Simulation summary

[transition-state theory on HSE06-D3(BJ)//r2SCAN+rVV10 (no better than guessing on published processes)] amorphous WO3 with 4.1 OH per nm² (a model of tungsten's native oxide) versus amorphous SiO2 with 4.1 OH per nm², initial uptake of tricarbonyl(trimethylenemethane)ruthenium after the inhibitor (dimethylamino)trimethylsilane (100 Pa; a layer with a one-molecule gap in each cell wherever it stays), precursor at 10 Pa (remark: r2SCAN+rVV10 missed its lab check on sticking probabilities; first steps on ideal surfaces, not a film's selectivity; one patch of a glass that a learned potential made; the limits are for a further step that takes 1 s or no time; the reference surface relaxed to a lower form; the slab has a lower form; this approach missed its lab check on selectivity; uptake on SiO2 is rough; uptake on oxidised W is rough): lower limit of log10 of the uptake rate on oxidised W over that on SiO2 (250 °C) = 3.1, upper limit of log10 of the uptake rate on oxidised W over that on SiO2 (250 °C) = 4.6